Calculated properties

At the BEEF-vdW on rev-vdW-DF2 geometries level, an ordered monolayer of the phosphonic acid C6H7O3P (R-PO(OH)2 → RPO3* + H2, R = phenyl) on bare (111)-oriented copper surface (5.21 molecules/nm², 2 per cell) (remark: this kind of calculation missed its lab check; such changes were mostly too negative; includes a rearrangement of the surface; without spin, though the layer may be magnetic) shows a work function change upon coating of -0.68 eV.
At the rev-vdW-DF2 level, an ordered monolayer of the phosphonic acid C6H7O3P (R-PO(OH)2 → RPO3H* + ½ H2, R = phenyl) on bare (110)-oriented molybdenum surface (4.77 molecules/nm², 2 per cell) (remark: this kind of calculation missed its lab check; such changes were mostly too negative) shows a work function change upon coating of -2.73 eV.
At the rev-vdW-DF2 level, an ordered monolayer of the phosphonic acid C11H25O3P (R-PO(OH)2 → RPO3H* + ½ H2, R = undecyl) on bare (110)-oriented tungsten surface (4.04 molecules/nm², 2 per cell) (remark: this kind of calculation missed its lab check; such changes were mostly too negative) shows a work function change upon coating of -2.80 eV.
According to r2SCAN+rVV10 on rev-vdW-DF2 geometries, an ordered monolayer of the aminosilane C10H17NSi (O-H* + R-SiMe2(NMe2) → O-SiMe2R* + HNMe2, R = phenyl) on surface-hydroxylated alpha-Al$_2$O$_3$(0001) with bridged OH groups at an areal density of 15.3 nm⁻² (2.04 molecules/nm², 2 per cell) (remark: this kind of calculation missed its lab check; such changes were mostly too negative) has a Φ$_{coated}$ − Φ$_{uncoated}$ (step in E$_{vac}$ at zero band bending) of 0.40 eV.
According to optB88-vdW on rev-vdW-DF2 geometries, an ordered monolayer of the thiol C12H10S (R-SH → RS* + H*, R = biphenyl-4-yl, H* on a surface anion) on pristine (101) face of TiO$_2$ in the anatase structure (3.45 molecules/nm², 2 per cell) (remark: this kind of calculation missed its lab check; such changes were mostly too negative; protons moved, so the layer isn't quite the equation's product) has a Φ$_{coated}$ − Φ$_{uncoated}$ (step in E$_{vac}$ at zero band bending) of -0.92 eV.
At the optB88-vdW on rev-vdW-DF2 geometries level, an ordered monolayer of the carboxylic acid C3H6O2 (R-COOH → RCOO* + H*, R = ethyl, H* on a surface anion) on bare (111)-oriented Cu$_2$O surface (3.23 molecules/nm², 1 per cell) (remark: this kind of calculation missed its lab check; such changes were mostly too negative; a non-stoichiometric surface may be more stable; protons moved, so the layer isn't quite the equation's product; includes a rearrangement of the surface) shows a Φ$_{coated}$ − Φ$_{uncoated}$ (step in E$_{vac}$ at zero band bending) of -1.49 eV.
At the r2SCAN+rVV10 on rev-vdW-DF2 geometries level, an ordered monolayer of the alcohol C8H18O (R-OH → RO* + ½ H2, R = octyl) on bare (0001)-oriented ruthenium surface (3.97 molecules/nm², 1 per cell) (remark: this kind of calculation missed its lab check; such changes were mostly too negative) shows a work function change upon coating of -1.89 eV.
At the BEEF-vdW on rev-vdW-DF2 geometries level, an ordered monolayer of the phosphonic acid C18H39O3P (R-PO(OH)2 → RPO3H* + H*, R = octadecyl, H* on a surface anion) on bare monoclinic HfO2(-111) (2.29 molecules per nm², 1 per cell) (remark: this kind of calculation missed its lab check; such changes were mostly too negative; protons moved, so the layer isn't quite the equation's product) shows a Φ$_{coated}$ − Φ$_{uncoated}$ (step in E$_{vac}$ at zero band bending) of -1.17 eV.